DFT results

We ran PBEsol on r2SCAN geometries on vacancy-mediated vanadium diffusion in ruthenium monosilicide (RuSi) (Pm-3m) (substitutional on the Si site, paired with V_Si) (remark: the same calculation in r2SCAN missed its lab check; the lone guest isn't fully relaxed; a moment differs between the k-meshes) and found that its activation energy of diffusion at a fixed vacancy concentration is 3.77 eV.

When Hf migration by the vacancy mechanism in RuAl (Pm-3m) (starting from Hf on Ru's site and a vacancy of Ru, whose lowest pair has Hf moved to Al's site) is calculated with optB86b-vdW on r2SCAN geometries (remark: the same calculation in r2SCAN missed its lab check; an upper bound), the activation energy of diffusion at a fixed vacancy concentration is 2.11 eV.

We ran RPBE on r2SCAN geometries on vacancy-mediated Ga diffusion in vanadium aluminum carbide (V2AlC) (P6_3/mmc) (substitutional on the Al site, paired with V_Al) (remark: the same calculation in r2SCAN missed its lab check) and found that its activation energy of diffusion at a fixed vacancy concentration is 0.67 eV.

When vacancy-mediated Zr diffusion in divanadium nitride (V2N) (P-31m) (on the V sublattice, in a pair with one V vacancy) is calculated with PBEsol on r2SCAN geometries (remark: the same calculation in r2SCAN missed its lab check), the activation energy of diffusion at a fixed vacancy concentration is 2.39 eV.